IN3 (Cmc2_1, no. 36), 4 GPa
functional: r2SCAN+D3(BJ)
m_e*: 2.47 m_0

AsCu2K4Sb (Amm2, no. 38)
functional: DFT-LDA
m_e*: 0.25 m_0

Cl (Pbca, no. 61), 2 GPa
functional: rVV10
remark: doubtful: it relaxed to a cell whose proportions differ from the given one's by over 8%
m_e*: 1.03 m_0

SnPbMg2Se2Te2 (P3m1), -2% biaxial strain in the (0001) plane
functional: TASK
m_e*: 0.47 m_0